Relaxed structures from a DFT study of the reaction CH3CH(CH3)OH* → CH3CH(CH3)O* + H* on Ir(111) precovered with 7.8 Cl per nm²

They can include metastable forms and reference structures, such as a clean host or a free molecule. Learned potentials proposed many of the starting structures, and made any amorphous part.

A slab (Cl8Ir96), relaxed in rev-vdW-DF2 with the first 64 atoms held:
104
Lattice="10.9144 0 0 -5.4572 9.4522 0 0 0 30" pbc="T T F"
Ir 1.364 0.788 6
Ir 4.093 0.788 6
Ir 6.822 0.788 6
Ir 9.55 0.788 6
Ir 0 3.151 6
Ir 2.729 3.151 6
Ir 5.457 3.151 6
Ir 8.186 3.151 6
Ir -1.364 5.514 6
Ir 1.364 5.514 6
Ir 4.093 5.514 6
Ir 6.822 5.514 6
Ir -2.729 7.877 6
Ir 0 7.877 6
Ir 2.729 7.877 6
Ir 5.457 7.877 6
Ir 0 0 8.228
Ir 2.729 0 8.228
Ir 5.457 0 8.228
Ir 8.186 0 8.228
Ir -1.364 2.363 8.228
Ir 1.364 2.363 8.228
Ir 4.093 2.363 8.228
Ir 6.822 2.363 8.228
Ir -2.729 4.726 8.228
Ir 0 4.726 8.228
Ir 2.729 4.726 8.228
Ir 5.457 4.726 8.228
Ir -4.093 7.089 8.228
Ir -1.364 7.089 8.228
Ir 1.364 7.089 8.228
Ir 4.093 7.089 8.228
Ir 0 1.575 10.456
Ir 2.729 1.575 10.456
Ir 5.457 1.575 10.456
Ir 8.186 1.575 10.456
Ir -1.364 3.938 10.456
Ir 1.364 3.938 10.456
Ir 4.093 3.938 10.456
Ir 6.822 3.938 10.456
Ir -2.729 6.301 10.456
Ir 0 6.301 10.456
Ir 2.729 6.301 10.456
Ir 5.457 6.301 10.456
Ir -4.093 8.665 10.456
Ir -1.364 8.665 10.456
Ir 1.364 8.665 10.456
Ir 4.093 8.665 10.456
Ir 1.364 0.788 12.684
Ir 4.093 0.788 12.684
Ir 6.822 0.788 12.684
Ir 9.55 0.788 12.684
Ir 0 3.151 12.684
Ir 2.729 3.151 12.684
Ir 5.457 3.151 12.684
Ir 8.186 3.151 12.684
Ir -1.364 5.514 12.684
Ir 1.364 5.514 12.684
Ir 4.093 5.514 12.684
Ir 6.822 5.514 12.684
Ir -2.729 7.877 12.684
Ir 0 7.877 12.684
Ir 2.729 7.877 12.684
Ir 5.457 7.877 12.684
Ir 0.007 -0.001 14.858
Ir 2.724 0.001 14.922
Ir 5.439 0.007 14.947
Ir 1.357 2.377 14.949
Ir 4.083 2.352 14.892
Ir 6.828 2.363 14.878
Ir -0.013 4.714 14.902
Ir 2.743 4.715 14.901
Ir 5.465 4.741 14.898
Ir -4.089 7.088 14.924
Ir -1.348 7.077 14.908
Ir 1.369 7.104 14.908
Ir 4.084 7.079 14.94
Ir 2.732 9.448 14.886
Ir 9.534 2.367 14.95
Ir 8.176 4.73 14.967
Ir 5.424 1.561 17.048
Ir 4.079 3.949 17.049
Ir 0.008 6.307 17.05
Ir -4.119 8.684 17.041
Ir -0.008 1.578 17.082
Ir 8.183 1.552 17.081
Ir 1.369 3.917 17.077
Ir 6.84 3.95 17.08
Ir -2.708 6.301 17.106
Ir 2.749 6.309 17.079
Ir -1.349 8.649 17.113
Ir 1.378 8.662 17.114
Ir 4.108 8.654 17.051
Ir 2.726 1.574 17.163
Ir -1.373 3.928 17.166
Ir 5.461 6.303 17.161
Cl 10.856 0.075 19.017
Cl 5.481 3.162 18.956
Cl 1.427 5.517 19.008
Cl -2.106 7.529 19.137
Cl 7.425 0.369 19.154
Cl 2.703 1.656 19.482
Cl -1.478 3.814 19.476
Cl 5.383 6.319 19.48
